According to HSE06, BiMnO₅P (P1̄) has a theoretical least direct gap of 4.18 eV and a theoretical band gap with spin-orbit coupling of 3.72 eV.
According to r2SCAN+rVV10, PtNiBa₂ (R3m) has an electrons per atom (filled shells, Ba 5p) of 6.0, a band centre from the Fermi level (filled shells, Ba 5p) of -14.06 eV, an electrons per atom (filled shells, Ni 3d) of 9.0, a band centre from the Fermi level (filled shells, Ni 3d) of -1.54 eV, an electrons per atom (filled shells, Pt 5d) of 9.3 and a band centre from the Fermi level (filled shells, Pt 5d) of -3.42 eV.
At the r2SCAN+rVV10 level, ZrK₂I₂Br₄ (C2/m) shows a volume of 35 Å³ per atom.
According to r²SCAN, ScHfInGa (P4mm) has a resistivity times mean free path along worst axis of 22.0 ×10⁻¹⁶ Ω m² and a spin polarisation of current of 6 %.
According to r²SCAN, Ir₄La₅Ca (C2/m) has an elastic constant (C11) of 103 GPa, an elastic constant (C12) of 74.9 GPa, an elastic constant (C13) of 52.3 GPa, an elastic constant (C22) of 94.3 GPa, an elastic constant (C23) of 39.0 GPa and an elastic constant (C33) of 135 GPa.
At the r²SCAN level, Ge3O4 (Pbam) shows an energy above hull of 173 meV/atom, a cohesive energy of 4.67 eV/atom and a density of 5.17 g/cm³.
According to r²SCAN, Mg₂CaLi₂Si₂ (R3̄m) has a mean Bader basin volume (Li) of 3.7 Å³, a mean Bader basin volume (Ca) of 15.7 Å³, a mean Bader basin volume (Mg) of 7.4 Å³ and a mean Bader basin volume (Si) of 50.3 Å³.
According to r²SCAN, BaSrRh2In4 (Amm2) has an electrons per atom (filled shells, Ba 5p) of 5.9, a band centre from the Fermi level (filled shells, Ba 5p) of -13.55 eV, an electrons per atom (filled shells, Rh 4d) of 8.6, a band centre from the Fermi level (filled shells, Rh 4d) of -1.95 eV, an electrons per atom (filled shells, In 5s) of 1.2 and a band centre from the Fermi level (filled shells, In 5s) of -5.63 eV.